Calculated properties

TASK predicts that oxygen vacancy with incorporated nitrogen near the interface between amorphous Al2O3 and the amorphous InGa3Zn2O8 beneath it (at a depth of 1.2 Å in amorphous Al2O3 from interface 1) (remark: one site in one model; the glass itself may hold the carrier; the same calculation in HSE06 missed its lab check) has a thermodynamic transition level ε(+2/+1) relative to the valence band maximum of amorphous InGa3Zn2O8 of 0.55 eV, a thermodynamic transition level ε(+1/0) relative to the valence band maximum of amorphous InGa3Zn2O8 of 0.62 eV and a thermodynamic transition level ε(0/-1) relative to the valence band maximum of amorphous InGa3Zn2O8 of 0.99 eV.